HSE06-D3(BJ)//r2SCAN+rVV10 with a CCSD(T) cluster correction predicts that the reaction O-MoCl4* + BH3 → O-MoHCl3* + BH2Cl (ligand swap with a co-reactant; following O-H* + MoCl5 → O-MoCl4* + HCl; the grafted Mo is bonded to one O of the surface) on hydroxylated α-cristobalite SiO₂(101) with 4.9 single silanols per nm² (lateral cell area of 1.63 nm²) (remark: not checked against measurements) has a surface reaction barrier from the adsorbed reactant, E_act of 0.52 eV, a TS energy vs. separated reactants of -0.41 eV, a reverse activation energy from the adsorbed products of 0.48 eV and a max(Ej − Ei) over all states i and later states j of the reaction path, including the desorbed state of 0.74 eV.
HSE06 (partly with r2SCAN force constants) + T-matrix and Boltzmann transport predicts that Sc_Ga in ZnInGaO₄ (indium gallium zinc oxide) (R3m, rhombohedral) (direction-averaged, ordered cell, neutral charge state, n_def = 1×10^20 cm^-3) (remark: the same calculation in r2SCAN missed its lab check; the real, disordered material conducts heat much less well; probably a little high, from the phonon mesh) has a suppression of the phonon thermal conductivity at room temperature of 2.1 % and an additional thermal resistivity at room temperature of 0.86 m K/kW.